Calculations on monoclinic Ag₂Au₆BiSb (#5) with DFT-PBEsol yield a ⟨d_NN⟩ (Bi site, 12-fold coordination) of 3.020 Å.